First-principles data

Compound  Symmetry  Functional  Energy of mixing from CaMoO4 and SrMoO4 in the I41/a structure [meV/atom]
tetragonal Mo2CaSrO8  I-4  RPA@r2SCAN  5.743